Simulation summary

Task: estimate the HSE12s result for the (10-10) surface plane of Y2Co3Ge [P63/mmc] (9.0 Å film).
Answer: magnetic moment 0.75 μB per atom

Task: estimate the HSE06 result for the (010) surface plane of IrNi5 [Cm] (6.4 Å film).
Answer: magnetic moment 0.91 μB per atom

Task: estimate the PBEsol result for CoPt2Rh12 [I4/m].
Answer: magnetic moment 0.17 μB per atom

Task: estimate the HSE06 result for NpCu2Ge2 [I4/mmm].
Answer: magnetic moment 0.77 μB per atom

Q: What does r2SCAN give for a (101) film of NbPd (about 9 Å thick ({111} on the underlying cubic axes), with Mn for the outermost Nb)?
A: The magnetic moment is 1.08 μB per atom.

Q: What does PBEsol give for RuCo2Ni2Al5 [Amm2]?
A: The magnetic moment is 0.02 μB per atom.

Q: What does r2SCAN+D3(BJ) give for UNI [P4/nmm]?
A: The magnetic moment is 0.67 μB per atom.

Task: estimate the PBEsol result for the (10-10) surface of SmOs2 [P63/mmc] (13.7 Å film).
Answer: magnetic moment 1.81 μB per atom

Q: What does HSE12s give for the (11-20) surface plane of TiPt2Al4 [R-3m] (10.7 Å film)?
A: The magnetic moment is 0.14 μB per atom.

Task: estimate the PBEsol result for BaVNiAs2 [I-4m2].
Answer: magnetic moment 0.20 μB per atom

Task: estimate the HISS result for the (010) surface plane of Fe3Al2 [Fdd2] (12.3 Å film) (remark: doubtful: the cells may differ in a second way, such as a distortion that only some of them made, so their differences needn't come from the stated change).
Answer: magnetic moment 1.54 μB per atom

Q: What does HSE06 give for the (100) surface plane of HoCuS2 [Pnma] (6.7 Å film) (remark: not the ground state)?
A: The magnetic moment is 1.00 μB per atom.

Task: estimate the HSE06 result for the (10-10) surface of NbMnAs [P-62m] (22.3 Å film) (remark: not the ground state).
Answer: magnetic moment 1.17 μB per atom

Q: What does PBEsol give for the (110) surface of Ru2CoCuAl2 [P4/mmm] (4.1 Å film)?
A: The magnetic moment is 0.31 μB per atom.

Q: What does r2SCAN give for Ti4CrAlC2 [P-6m2]?
A: The magnetic moment is 0.28 μB per atom.

Task: estimate the r2SCAN result for the (110) surface of Co4Zn [I4/m] (7.8 Å film).
Answer: magnetic moment 1.47 μB per atom